r2SCAN+rVV10//rev-vdW-DF2 predicts that SiCl2OCH(CH2N(CH3)2)(CH3) adsorbed on Ni/Si-terminated NiSi(010) (axes b < a < c) (remark: the same calculation in rev-vdW-DF2 missed its lab check; the surface itself rearranges) has a formation energy (against CH4(g), NH3(g), H2O(g), SiH4(g), HCl(g) and H2(g)) of -0.15 eV.
r2SCAN gives interstitial O in amorphous In-Ga-Zn-O with an In:Ga:Zn atomic ratio of 5:1:6 (at a site where it rests at charge 0 as a peroxide ion, with O bonded to Zn at 2.00 Å, In at 2.18 Å, and O bonded to Zn at 2.05 Å, In at 2.20 Å, In at 2.34 Å, Fermi level at the conduction band minimum, against ½O2) (remark: a learned potential made the glass; not checked against measurements, and a related check on crystals missed; a single hole may be bound too weakly; one site in one model; includes a lasting rearrangement of the glass) a formation energy (charge -1) of 0.28 eV.
HSE06 (relaxed in HSE06) gives a single N₂ molecule in an interstitial position in amorphous 1:2 In-Ga oxide (at a site beside a void where it rests at charge 0 as an N2 molecule, with N bonded to In at 2.56 Å, and N bonded to no metal, Fermi level at the conduction band minimum, against N2 gas) (remark: a learned potential made the glass; not checked against measurements; without dispersion; one site in one model) a formation energy (charge 0) of 1.28 eV.
HISS predicts that a peroxide-type STH defect (q = +2) in a-InGaZnO (In/Ga/Zn = 3/1/1) (on atoms within a few Å of an O site at the top of the valence band, originally bonded to Ga at 1.83 Å, Zn at 2.03 Å, In at 2.10 Å, Fermi level at the conduction band minimum, against the perfect film) (remark: a learned potential made the glass; not checked against measurements, and a related check on crystals missed; one site in one model) has a formation energy (charge +2) of 3.94 eV.
HSE06 (relaxed in HSE06) predicts that an interstitial N2 molecule in amorphous In-Zn oxide (In:Zn = 1:3) (at a site beside a void where it rests at charge 0 as an N2 molecule, with N bonded to Zn at 2.27 Å, and N bonded to no metal, Fermi level at the conduction band minimum, against N2 gas) (remark: a learned potential made the glass; not checked against measurements; without dispersion; one site in one model) has a formation energy (charge 0) of 1.66 eV.
r2SCAN gives interstitial H near the interface of pseudomorphic Si0.5Ge0.5 on Si(001) (4.2 Å into the Si0.5Ge0.5 from interface 1, bonded to 2 Si at charge +1, bonded to 1 Si at charge -1, Fermi level at the VBM of Si0.5Ge0.5, against H2 molecules) (remark: one site in one model; not checked against measurements) a formation energy (charge +1) of 1.50 eV, a formation energy (charge 0) of 1.68 eV and a formation energy (charge -1) of 1.61 eV.
r2SCAN predicts that interstitial hydrogen near the interface between amorphous Al₂O₃ and the underlying amorphous InGaZnO₄ (1.7 Å into the amorphous InGaZnO4 from interface 2, bonded to 1 O at charge +1, bonded to 1 In at charge -1, Fermi level at the VBM of amorphous InGaZnO4, against H2 molecules) (remark: one site in one model; not checked against measurements) has a formation energy (charge +1) of -2.04 eV and a formation energy (charge -1) of 2.73 eV.
r2SCAN+rVV10//rev-vdW-DF2 predicts that CN adsorbed on Rh(111) precovered with 5.0 CH3C per nm² (1.01 nm² cell) (remark: the same calculation in rev-vdW-DF2 missed its lab check on clean surfaces; the slab's lower magnetic state isn't used) has a formation energy (against CH4(g), NH3(g) and H2(g)) of 2.27 eV and a change in adsorption energy from the clean surface (positive if weaker) of -0.05 eV.
r2SCAN gives substitutional N at the O site in low-density amorphous InGaZnO₄ (ρ = 5.53 g/cm³) (at an O site originally bonded to In at 2.13 Å, In at 2.16 Å, In at 2.22 Å, In at 2.34 Å, Fermi level at the conduction band minimum, against ½N2 and ½O2) (remark: a learned potential made the glass; not checked against measurements, and a related check on crystals missed; one site in one model) a formation energy (charge +1) of 5.47 eV and a formation energy (charge -1) of 4.03 eV.
r2SCAN+rVV10//rev-vdW-DF2 gives Al(acac)(CH3) adsorbed on Al-terminated θ-CuAl2(001) (acac: acetylacetonate) (remark: the same calculation in rev-vdW-DF2 missed its lab check) a formation energy (against Al(s), CH4(g), H2O(g) and H2(g)) of 2.96 eV.
r2SCAN+rVV10//rev-vdW-DF2 gives Ta(NH₃)Cl₃(ads) on nitrogen-terminated ε-TaN(101̄1) (remark: the same calculation in rev-vdW-DF2 missed its lab check) a formation energy (against Ta(s), HCl(g), NH3(g) and H2(g)) of -7.35 eV.
rev-vdW-DF2 predicts that Mo(C₂H₄)Cl₄ adsorbed on the Mo (110) facet (remark: this method missed its lab check; some starts fell apart, so it may be short-lived) has a formation energy (against Mo(s), CH4(g), HCl(g) and H2(g)) of -4.59 eV.
RPBE//rev-vdW-DF2 predicts that PH₂ adsorbate on Mo₅Si₃(110), Si-terminated (remark: the same calculation in rev-vdW-DF2 missed its lab check) has a formation energy (against PH3(g) and H2(g)) of -1.33 eV.
HSE06 gives vacant O site near the boundary between non-crystalline SiO₂ and non-crystalline InGaZnO₄ (5.4 Å into the amorphous InGaZnO4 from interface 1, at a site bonded to 2 Ga + 1 In + 1 Zn, Fermi level at the VBM of amorphous InGaZnO4, against O2 molecules) (remark: one site in one model; not checked against measurements) a formation energy (charge 0) of 4.11 eV.
RPBE//rev-vdW-DF2 gives surface-bound Mo(HBr)(NH) on (001)-oriented, Mo/N-terminated beta-phase Mo₂N (remark: the same calculation in rev-vdW-DF2 missed its lab check) a formation energy (against Mo(s), HBr(g), NH3(g) and H2(g)) of 1.32 eV.
r2SCAN+rVV10//rev-vdW-DF2 predicts that adsorbed NH₂ on Hf/N-terminated HfN(100) (remark: the same calculation in rev-vdW-DF2 missed its lab check; the program warned about an electronic state) has a formation energy (against NH3(g) and H2(g)) of -1.34 eV.